Task: estimate the r2SCAN result for a Zn atom (bonded to 3 O; to 4 O without the defect; 2.06 Å from the defect) at an O vacancy (charge 0; the missing O was bonded to 2 In and 2 Zn; nearest metals In at 1.8 Å, Zn at 2.0 Å, Zn at 2.1 Å, In at 2.4 Å and Zn at 3.2 Å) in amorphous In-Ga-Zn-O (In:Ga:Zn = 3:1:1) (remark: such values missed their lab check; a learned potential made the glass).
Answer: ⁶⁷Zn quadrupolar coupling constant C_Q 24.4 MHz and asymmetry parameter η of the electric field gradient tensor 0.51